DFT results

According to r²SCAN, RhTa7Nb7ReO40(110) (Cm) (remark: may be polar) has a surface energy per unit area of 1.00 J/m^2.